Computed values

With DD-PBE0 on HSE06 geometries, we obtain for a Re<sub>Ga</sub> center in wurtzite gallium nitride (P6<sub>3</sub>mc, no. 186) (charge +1, spin 1/2, about Cs symmetry, nucleus: Ga with 4 N at 1.92 to 2.00 Å, 3.1 Å from the atom with the most spin, mean of 4 alike) (remark: the isotropic part lacks core polarization) an A<sub>iso</sub>(⁶⁹Ga) of 85.8 MHz and a b(⁶⁹Ga) (axial hf term, A∥ = a + 2b) of 5.45 MHz.
Calculations on Mg on Ga's site next to Si on Ga's site in beta-Ga2O3 (C2/m) (charge +1, spin 1/2, on the Ga site with 4 O at a mean 1.84 Å and the Ga site with 6 O at a mean 2.00 Å, about C1 symmetry, nucleus: Ga with 4 O at 1.81 to 1.92 Å, 1.92 Å from the atom with the most spin) with DD-PBE0 on HSE06 geometries (remark: the isotropic part lacks core polarization) yield an A<sub>iso</sub>(⁶⁹Ga) of -75.8 MHz and a b(⁶⁹Ga) (axial hf term, A∥ = a + 2b) of 2.05 MHz.